DFT results

Crystal & Symmetry & Theory & Remark & Result \\
\hline
Al3InGa2N6 & P1 & PW91 & doubtful: it includes the strain energy of another functional's geometry & formation energy -0.8 eV/atom \\
CGeSi10 & Cm, #8 & r2SCAN & - & hole mass (harmonic mean over directions) 0.238 m_e \\